First-principles data

At the PBE0-D3(BJ)//ωB97X-D3(BJ) level, the gas-phase electron-impact dissociative ionization HfHCl + e⁻ → Cl⁺ + HfH + 2e⁻ (remark: not checked against measurements) shows a thermochemical reaction threshold ΔE(0 K) of 18.23 eV.
At the ωB97M-V//ωB97X-D3(BJ) level, the gas-phase dissociative ionization e⁻ + Ti(OMe)3(SMe) → Ti(OMe)3 + SMe⁺ + 2 e⁻ (remark: not checked against measurements) shows a thermochemical reaction threshold ΔE(0 K) of 11.91 eV.
At the CCSD(T)//ωB97X-D3(BJ) level, the gas-phase ion-pair dissociation e⁻ + SiH(NH₂)₃ → Si(NH₂)₃⁺ + H⁻ + e⁻ (remark: not checked against measurements) shows a thermochemical reaction threshold ΔE(0 K) of 8.70 eV.
According to r²SCAN-D4//ωB97X-D3(BJ), dissociative ionization of gas-phase ScOF by electron impact to give ScF⁺ + O + 2e⁻ (remark: not checked against measurements) has a thermochemical reaction threshold ΔE(0 K) of 13.41 eV.
At the PBE0-D3(BJ)//ωB97X-D3(BJ) level, dissociative electron ionisation of an isolated Co(CO)₂ molecule into Co(CO)⁺, neutral CO and 2 outgoing electrons (remark: not checked against measurements) shows a thermochemical reaction threshold ΔE(0 K) of 8.61 eV.
According to r²SCAN-D4//ωB97X-D3(BJ), the gas-phase dissociative ionization e⁻ + V(NEtMe)4 → V(NEtMe)3 + NEtMe⁺ (rearranged) + 2 e⁻ (remark: not checked against measurements) has a thermochemical reaction threshold ΔE(0 K) of 8.30 eV.
According to PBE0-D3(BJ)//ωB97X-D3(BJ), the gas-phase dissociative electron attachment e⁻ + HfH(NMe2)2 → Hf(NMe2)2⁻ + H (remark: not checked against measurements) has a thermochemical reaction threshold ΔE(0 K) of 2.96 eV.
At the B2GP-PLYP-D3(BJ)//ωB97X-D3(BJ) level, the gas-phase dissociative electron attachment e⁻ + IrMeF3 → IrF3⁻ + CH3 (remark: not checked against measurements; a ground state's spin is unsure) shows a thermochemical reaction threshold ΔE(0 K) of -0.82 eV.
At the ωB97M-V//ωB97X-D3(BJ) level, the gas-phase electron-impact dissociative ionization COF₂ + e⁻ → F⁺ + FCO + 2e⁻ (remark: not checked against measurements) shows a thermochemical reaction threshold ΔE(0 K) of 22.68 eV.
At the B2GP-PLYP-D3(BJ)//ωB97X-D3(BJ) level, the gas-phase dissociative ionization e⁻ + GeMe3(O2CH) → GeMe2(O2CH)⁺ + CH3 + 2 e⁻ (remark: not checked against measurements) shows a thermochemical reaction threshold ΔE(0 K) of 9.50 eV.
According to PBE0-D3(BJ)//ωB97X-D3(BJ), the gas-phase dissociative electron attachment e⁻ + MnO2Cl → MnO2⁻ + Cl (remark: not checked against measurements; a ground state's spin is unsure) has a thermochemical reaction threshold ΔE(0 K) of 0.73 eV.
At the CCSD(T)//ωB97X-D3(BJ) level, the gas-phase dissociative electron attachment e⁻ + GaMe(OMe)2 → GaMe(OMe)⁻ + OCH3 (remark: not checked against measurements) shows a thermochemical reaction threshold ΔE(0 K) of 2.52 eV.
According to B2GP-PLYP-D3(BJ)//ωB97X-D3(BJ), the gas-phase electron-impact dissociative ionization AsOBr₂ + e⁻ → Br⁺ + AsOBr + 2e⁻ (remark: not checked against measurements) has a thermochemical reaction threshold ΔE(0 K) of 12.32 eV.
According to ωB97M-V//ωB97X-D3(BJ), the gas-phase ion-pair formation e⁻ + CH2=C=O → CH2C⁺ + O⁻ + e⁻ (parent molecule: ketene) (remark: not checked against measurements) has a thermochemical reaction threshold ΔE(0 K) of 17.02 eV.
At the ωB97M-V//ωB97X-D3(BJ) level, the As(CF₃)₂⁻ + CF₃ channel of dissociative attachment to As(CF₃)₃ in the gas phase (remark: not checked against measurements) shows a thermochemical reaction threshold ΔE(0 K) of 0.07 eV.
At the r²SCAN-D4//ωB97X-D3(BJ) level, the gas-phase ion-pair formation e⁻ + GeH(OMe)2 → Ge(OMe)2⁺ (rearranged) + H⁻ + e⁻ (remark: not checked against measurements) shows a thermochemical reaction threshold ΔE(0 K) of 9.35 eV.